Calculated properties

Sc6O [P-31m], -3.6% biaxial strain in the (0001) plane / HSE06 / density of states within about 0.2 eV of the Fermi level 0.911 states/eV per atom
tetragonal V2Sb [I4/mmm] / PET-OMat-S (machine-learned potential) / shear modulus (Hill average) 59.70 GPa / Young's modulus (Hill average) 157.7 GPa / elastic constant C11 219.5 GPa / elastic constant C12 101.2 GPa / elastic constant C13 107.9 GPa / elastic constant C33 248.7 GPa
monoclinic Co3IrNi2 [P2/m] / MS1 (remark: doubtful: it includes the strain energy of another functional's geometry) / formation energy -0.03 eV/atom
monoclinic ordered In0.4Ga0.6P0.8Sb0.2 [Cm] / HSE06 / computed smallest direct gap 1.409 eV
tetragonal Fe5Co3PtNi [P4mm] / PBEsol / formation energy -0.02 eV/atom
orthorhombic In5GaSb6 [C222], +1% biaxial strain in the (010) plane / MACE-MPA-0 (machine-learned potential) / energy relative to the unstrained cell 1.026 meV/atom / mean in-plane stress, positive in tension 0.467 GPa
orthorhombic ordered ZnS0.25Se0.75 [Pmm2] / r2SCAN / density 5.028 g/cm³ / mean distance to the nearest neighbour 2.396 Å / lattice constant a 3.957 Å / lattice constant b 7.921 Å / lattice constant c 5.590 Å / mean distance from the Zn site to its 4 nearest neighbours 2.424 Å
rhombohedral PbZrO3 [R-3], +1.5% uniaxial strain along [0001] / HSE06 (remark: doubtful: it relaxed to a cell whose proportions differ from the given one's by over 8%) / computed band gap 4.05 eV
tetragonal Ca2Ag2STeF2 [P4mm] / HSE06 / computed smallest direct gap 1.806 eV
tetragonal Zr2Ti2BiSb [I4mm] / PBEsol / elastic constant C33 193.8 GPa / elastic constant C44 27.77 GPa / Poisson's ratio (Hill average) 0.340 / longitudinal speed of sound in a polycrystal 4.646 km/s / transverse speed of sound in a polycrystal 2.288 km/s / elastic Debye temperature 279.2 K
tetragonal LaMn2GeSi [I4mm], spins ferromagnetic / PBEsol / magnetic moment 0.70 μB/atom
tetragonal Ni9ZnSn2 [P4/mmm] / SevenNet-0 (machine-learned potential) / lowest optical phonon at the zone centre (negative if imaginary) 77.67 cm⁻¹
MgMnCoPt [F-43m] / MACE-MPA-0 (machine-learned potential) / longitudinal speed of sound in a polycrystal 4.666 km/s / transverse speed of sound in a polycrystal 2.279 km/s / elastic Debye temperature 315.8 K
rhombohedral Co4NiVS8 [R3m], +2% biaxial strain in the (0001) plane / MACE-MPA-0 (machine-learned potential) / volume 15.2 Å³/atom
rhombohedral PbAl2ZrO6 [R32] / r2SCAN+rVV10 / computed smallest direct gap 3.042 eV
tetragonal Ag4Mg5Tl [P4/mmm], +3% biaxial strain in the (001) plane / vdW-DF3-opt2 / computed band gap 0.00 eV